Computed values

SnBi2S2Te2 in No. 119 by PBEsol (remark: doubtful: it includes the strain energy of another functional's geometry) => formation energy -0.14 eV per atom
Zn2SSe in No. 156 by PBE => G_Hill 29.27 GPa, VRH-averaged elastic modulus E 75.96 GPa, C11 104.1 GPa, C12 46.32 GPa, C13 34.69 GPa
Cu7Ni in Fm-3m, -0.8% biaxial strain in the (001) plane by GFN1-xTB (tight binding) => strain energy 0.256 meV per atom, average in-plane normal stress (+ tensile, − compressive) -0.472 GPa
Al4SbAs3 in P-43m by PBEsol => lowest ω_opt(Γ) (< 0 if imaginary) 78.13 cm⁻¹, n_e − n_o 0.000
wurtzite ZnO in P63mc, -1.6% uniaxial strain along [1-100] by Tersoff (force field) => strain energy 1.051 meV per atom, stress along the uniaxial loading direction (positive for tension) -0.930 GPa
In6P5As in No. 8 by PBEsol => mean atomic volume 25.8 A^3/atom
MoZrN2 in P-6m2 by LDA => C13 241.9 GPa, C33 459.3 GPa, C44 153.9 GPa, Poisson's ratio (Voigt–Reuss–Hill average) 0.308, v_L (polycrystal) 7.733 km/s, transverse elastic wave velocity in the polycrystal 4.075 km/s
SiWO5 in No. 6, ε_biax = +1.5% in the (001) plane, all other strains zero by PBE (remark: doubtful) => hole effective mass (harmonic mean over directions) 3.748 m_0
SnGe3O8 in No. 12, under uniaxial strain of -0.5% in the [001] direction by LDA => hole effective mass (harmonic mean over directions) 1.289 m_0, strain energy 0.145 meV per atom, stress along the uniaxial loading direction (positive for tension) -0.847 GPa
Ga3AlN4 in No. 6, +2.4% strain along [010], no Poisson relaxation by PBEsol => average nearest-neighbor distance 1.932 Å, distance from nitrogen to the closest atom in its first coordination shell 1.906 Å, distance from N to its farthest first-shell neighbor 1.972 Å
TiTa2CN2 in No. 187 by PBEsol => formation energy -1.08 eV per atom
Ga4Cl7 in No. 166, at 6 gigapascals by r2SCAN => mean atomic volume 21.8 A^3/atom
ScCu3Se3 in No. 148, ε_biax = +1.5% in the (0001) plane by vdW-DF-cx => mean atomic volume 18.8 A^3/atom
Ni4N in No. 221 by r2SCAN => electronic DOS in a window of about ±0.2 eV centered on the Fermi energy 1.284 states/eV per atom, electron spin polarization in an energy window around E_F -66.54 %, maximum site-projected spin moment 0.763 μB
nickeline (NiAs) in P63/mmc, started as P63/mmc by PBEsol => density 8.003 g/cc, average nearest-neighbor distance 2.418 Å, lattice parameter along the a axis 3.600 Å, lattice parameter c 4.940 Å, min. NN distance for Ni 2.418 Å; vs measured: density = 7.77 g/cm³ (hexagonal, 298 K), a = 3.6, c = 5.01 Å (NiAs type)
Fe6Co in No. 12, ε_biax = +1.6% in the (001) plane by PBE => lattice parameter along the a axis 16.59 Å, b 4.084 Å, lattice parameter c 2.442 Å, density 7.954 g/cc, average nearest-neighbor distance 2.442 Å, distance from iron to the closest atom in its first coordination shell 2.442 Å
Si5C4Ge in No. 82 by rSCAN => hole effective mass (harmonic mean over directions) 0.609 m_0
Pb3Ge13 in No. 156, +1.5% [1-100]/[0001] shear strain by LAK (remark: doubtful: it includes the strain energy of another functional's geometry) => strain energy 0.546 meV per atom
Li2TeO3 in Cc by LDA => conduction-band effective mass 0.91 m_0
orthorhombic CaCl2 in No. 58 by PBEsol => ε_s 7.1; vs measured: static permittivity = 10.5 (deformed rutile)
ZrSnPtSe6 in No. 146, ε_biax = +1.6% in the (0001) plane, all other strains zero by rev-vdW-DF2 => strain energy 4.190 meV per atom, average in-plane normal stress (+ tensile, − compressive) 1.696 GPa
Zr2Ti3N5 in No. 12 by MACE-MPA-0 (machine-learned potential) => formation energy -1.71 eV per atom
ZrS2, ultrathin sheet by PBE0@PBE => calculated min. direct gap 3.548 eV
chalcopyrite CuAlS2 in I-42d by PBEsol0 => calculated min. direct gap 3.724 eV; vs measured: band gap = 3.49 eV (chalcopyrite, direct)
Al3B5As8 in Cm, +1% biaxial strain in the (010) plane by r²SCAN+D4 => calculated band gap 0.00 eV
cubic Li3Bi in No. 225 by PET-OMAD-S (machine-learned potential) => mean atomic volume 18.4 A^3/atom
HfTi3O8 in No. 8, ε_biax = -2.25% in the (001) plane by PBE (remark: doubtful) => strain energy 10.71 meV per atom
SiGe in No. 8 by rSCAN => calculated min. direct gap 1.083 eV
Sb2O5 in No. 14, ε_biax = -0.8% in the (100) plane by HSE06 => calculated min. direct gap 1.978 eV
K3NaTe2O6 in No. 147, ε_biax = -3.6% in the (0001) plane, all other strains zero by optB86b-vdW => hole effective mass (harmonic mean over directions) 2.072 m_0
Ba2SrTi3O9 in No. 123 by PBE0 => calculated min. direct gap 4.042 eV
CdHg3Te4 in P-43m by PET-MAD-S 1.6 (machine-learned potential) => mean atomic volume 35.5 A^3/atom